First-principles data

rev-vdW-DF2 gives SiH$_{2}$Cl on δ-Ni$_{2}$Si(100) in the b < a < c setting, Ni-terminated, precovered with CH$_{2}$CHCH$_{2}$ (2.9 nm⁻²) (1.05 nm² cell) (remark: the layer rearranges into a higher form than its reference, and a lower one may exist) a shortest Si–Ni bond length between adsorbate and surface of 2.21 Å, a shortest H–Ni bond length between adsorbate and surface of 1.63 Å, a max. Si-H bond length (adsorbate) of 1.68 Å and a Si–Cl bond length in the adsorbate of 2.12 Å.